{"formula": "Sb2 Te3", "case": "isolated sheet", "xc": "HSEsol", "electron affinity [eV]": 4.42}
{"formula": "Cd2SnO4", "sg": "Pbam", "case": "(010) surface, 14.9 Å film", "xc": "PBE+D3(BJ)", "electron affinity [eV]": 5.27}
{"formula": "(0001)-oriented phenacite-type Ge3N4 surface", "case": "d_slab = 6.2 Å", "xc": "DFT-PBE", "electron affinity [eV]": 5.19}
{"formula": "ordered Sb2S1.5Te1.5", "case": "neutral sulfur antisite on the tellurium site (site 1 of 3) in a sheet, cell size N_atoms = 20", "xc": "HSE06@PBE", "remark": "doubtful", "electron affinity [eV]": 4.03}